amorphous In-Ga-Zn oxide (In:Ga:Zn = 1:1:2), In atom (bonded to 5 O; 2.77 Å from the defect) at interstitial H (charge +1; as a hydroxyl; nearest metals Zn at 2.2 Å, Zn at 2.5 Å, In at 2.6 Å, In at 2.8 Å and In at 2.8 Å)
functional: r²SCAN
remark: such values missed their lab check, which had only other elements; a learned potential made the glass
quadrupole coupling C_Q of ¹¹⁵In: -288 MHz
field-gradient asymmetry η: 0.32

parallel two-layer stack with SnS2 (AbC) below and PtSe2 (BcA) above, stacking order: bottom → top, anions: uppercase, in-plane lattices: strained to match
functional: optB86b-vdW
remark: not checked against measurements
electrostatic potential step (vacuum above minus below): 80.0 mV
interlayer shear mode of rigid layers: 18.4 cm-1
interlayer breathing mode of rigid layers: 31.1 cm-1

reaction Rh(C2H4)2(acac)(g) + 7 O2(g) → Rh(s) + 7 CO2(g) + 2 CO(g) + 15/2 H2(g), acac: acetylacetonate
functional: r²SCAN+rVV10//rev-vdW-DF2
remark: this method missed its lab check, putting depositions too far uphill
electronic reaction energy: -23.51 eV
reaction free energy with each gas at 1 bar (200 °C): -29.79 eV
reaction free energy with each gas at 1 bar (300 °C): -30.82 eV
reaction free energy with each gas at 1 bar (400 °C): -31.87 eV

amorphous InGaZnO4, O atom (of a hydroxyl; neighbours Ga at 1.95 Å (which has 4 O), Ga at 1.95 Å (5 O); H at 0.976 Å; 0.98 Å from the defect) at interstitial H (charge -1; as a hydroxyl; nearest metals Ga at 2.4 Å, Ga at 2.5 Å, Zn at 2.8 Å, Ga at 2.9 Å and Ga at 3.1 Å)
functional: LAK on r²SCAN geometries
remark: such values missed their lab check; a learned potential made the glass; metals trap two of the electrons, and in HSE06 such forms are almost never as stable as charge +1
quadrupole coupling C_Q of ¹⁷O: 6.52 MHz
field-gradient asymmetry η: 0.78

strontium-doped ZrO2 in the polar Pca2_1 phase, Sr on 6.25% of cation sites with compensating V_O on 3.12% of O sites, (111) film, 0% biaxial strain, one Zr30Sr2O62 SQS
functional: LDA
remark: not checked against measurements
mean static permittivity (at fixed strain): 25.2
static permittivity normal to the film (at fixed strain): 26.4
mean optical permittivity: 5.35
static permittivity along the long axis a (at fixed strain): 21.7
static permittivity along b (at fixed strain): 25.5
static permittivity along the polar axis c (at fixed strain): 28.4

(Ca, Si)-codoped w-AlN with Ca on 8.33% and Si on 8.33% of cation sites, (0001) film, 0% biaxial strain, one Al40Ca4Si4N48 SQS
functional: GGA-PBEsol
remark: the same calculation in r2SCAN+rVV10 missed its lab check
electromechanical coupling kt²: 8.0 %

Mo(110) with adsorbed NO
functional: optB88-vdW//rev-vdW-DF2
remark: the same calculation in rev-vdW-DF2 missed its lab check on binding energies
harmonic free energy of adsorption at 10 Pa (200 °C): -2.57 eV
harmonic free energy of adsorption at 10 Pa (300 °C): -2.32 eV
harmonic free energy of adsorption at 10 Pa (400 °C): -2.07 eV

Si-O bond cleavage in Si(OH)F2-OH by HF in aqueous solution, associative pathway, 3 additional explicit waters, etchant concentration 1 mol/L
functional: ωB97M-V/SMD//B3LYP-D4
remark: this method missed its lab check
electronic energy of the reactant complex relative to the separated reactants: -36.4 kJ/mol
electronic energy of the first transition state relative to the separated reactants (Si-F forms and H transfer): -21.5 kJ/mol
electronic energy of the first intermediate relative to the separated reactants (adduct): -60.6 kJ/mol
electronic energy of the second transition state relative to the separated reactants (H transfer): -44.8 kJ/mol
electronic energy of the second intermediate relative to the separated reactants (adduct): -50.9 kJ/mol
electronic energy of the product complex relative to the separated reactants: -55.7 kJ/mol